Simulation summary

## triclinic LiTc2Br8 in No. 1
r²SCAN+rVV10 results
electric field gradient Vzz at Li: -0.051 ×10²¹ V/m²
quadrupole asymmetry parameter for lithium: 0.21
unsigned quadrupole coupling constant (QCC) of Li: 0.049 MHz
position of the highest-frequency peak in the lithium NQR spectrum: 0.025 MHz

## rhombohedral LaRhCuZn in No. 160
r2SCAN results
electric field gradient Vzz at Cu: 5.91 ×10²¹ V/m²
quadrupole asymmetry parameter for copper: 0.00
unsigned quadrupole coupling constant (QCC) of Cu: 31.4 MHz
position of the highest-frequency peak in the copper NQR spectrum: 15.7 MHz
electric field gradient Vzz at Zn: 8.22 ×10²¹ V/m²
quadrupole asymmetry parameter for zinc: 0.00

## rhombohedral Ti2V2W3 in No. 166
r2SCAN results
electric field gradient Vzz at Ti: 0.57 ×10²¹ V/m²
quadrupole asymmetry parameter for titanium: 0.00
unsigned quadrupole coupling constant (QCC) of Ti: 3.43 MHz
position of the highest-frequency peak in the titanium NQR spectrum: 0.735 MHz
electric field gradient Vzz at V: 0.25 ×10²¹ V/m²
quadrupole asymmetry parameter for vanadium: 0.00

## rhombohedral Sr3HgPtO6 in No. 167
r2SCAN results
electric field gradient Vzz at Sr: -4.61 ×10²¹ V/m²
quadrupole asymmetry parameter for strontium: 0.33
unsigned quadrupole coupling constant (QCC) of Sr: 34.0 MHz
position of the highest-frequency peak in the strontium NQR spectrum: 5.62 MHz
electric field gradient Vzz at O: 9.83 ×10²¹ V/m²
quadrupole asymmetry parameter for oxygen: 0.77

## monoclinic Pd2CuAu4 in No. 12
r2SCAN results
electric field gradient Vzz at Pd: -1.64 ×10²¹ V/m²
quadrupole asymmetry parameter for palladium: 0.01
unsigned quadrupole coupling constant (QCC) of Pd: 26.2 MHz
position of the highest-frequency peak in the palladium NQR spectrum: 7.86 MHz
electric field gradient Vzz at Cu: 0.85 ×10²¹ V/m²
quadrupole asymmetry parameter for copper: 0.23

## orthorhombic FrYHgSe3 in No. 63
r²SCAN+rVV10 results
electric field gradient Vzz at Fr: 14.9 ×10²¹ V/m²
quadrupole asymmetry parameter for francium: 0.12
electric field gradient Vzz at Y: 3.78 ×10²¹ V/m²
quadrupole asymmetry parameter for yttrium: 0.16

## monoclinic CaRhGe in No. 14
r2SCAN results
electric field gradient Vzz at Ge: -9.04 ×10²¹ V/m²
quadrupole asymmetry parameter for germanium: 0.96
unsigned quadrupole coupling constant (QCC) of Ge: 42.8 MHz
position of the highest-frequency peak in the germanium NQR spectrum: 6.57 MHz

## tetragonal BaCr4Sb2O12 in No. 87
r²SCAN+U results
electric field gradient Vzz at Ba: 14.0 ×10²¹ V/m²
quadrupole asymmetry parameter for barium: 0.00
unsigned quadrupole coupling constant (QCC) of Ba: 79.7 MHz
position of the highest-frequency peak in the barium NQR spectrum: 39.9 MHz
electric field gradient Vzz at Cr: -1.33 ×10²¹ V/m²
quadrupole asymmetry parameter for chromium: 0.94